{"formula": "Ti4CuGa5", "sg": "P4/m", "xc": "optB88-vdW", "remark": "doubtful: it includes the strain energy of another functional's geometry", "formation energy from the elements [eV atom⁻¹]": -0.4}
{"formula": "SnPbCd2Br4I4", "sg": "P-1", "xc": "r²SCAN+rVV10", "formation energy from the elements [eV atom⁻¹]": -1.0}
{"formula": "TiNb2C", "sg": "P63/mmc", "xc": "DFT-PBEsol", "formation energy from the elements [eV atom⁻¹]": -0.3}
{"formula": "Y2Nb2C3", "sg": "C2/m", "xc": "DFT-PBEsol", "formation energy from the elements [eV atom⁻¹]": -0.5}
{"formula": "Mg8AuAl2", "sg": "Immm", "xc": "r²SCAN+rVV10", "remark": "doubtful: it includes the strain energy of another functional's geometry", "formation energy from the elements [eV atom⁻¹]": -0.1}
{"formula": "La2OSe2", "sg": "Cmc21", "xc": "DFT-HSE06", "remark": "doubtful: it includes the strain energy of another functional's geometry", "formation energy from the elements [eV atom⁻¹]": -2.7}
{"formula": "Ba3Zr2PbO9", "sg": "P-3m1", "xc": "MACE-MPA-0 (machine-learned potential)", "formation energy from the elements [eV atom⁻¹]": -2.9}
{"formula": "SrAu3Ga", "sg": "P4/nmm", "xc": "MACE-MPA-0 (machine-learned potential)", "formation energy from the elements [eV atom⁻¹]": -0.6}
{"formula": "GeGaSbSe", "sg": "P3m1", "case": "2D slab, thickness 1 layer", "xc": "PET-OMAD-S+D3(BJ) (machine-learned potential)", "formation energy from the elements [eV atom⁻¹]": -0.1}
{"formula": "V3CrAl2C2", "sg": "P3m1", "xc": "DFT (LDA)", "remark": "doubtful: it includes the strain energy of another functional's geometry", "formation energy from the elements [eV atom⁻¹]": -0.5}
{"formula": "CoAu3Al6", "sg": "P3m1", "xc": "DFT (LDA)", "remark": "doubtful: it includes the strain energy of another functional's geometry", "formation energy from the elements [eV atom⁻¹]": -0.5}
{"formula": "Rh2CuAl8", "sg": "C2/m", "xc": "DFT-PBEsol", "formation energy from the elements [eV atom⁻¹]": -0.5}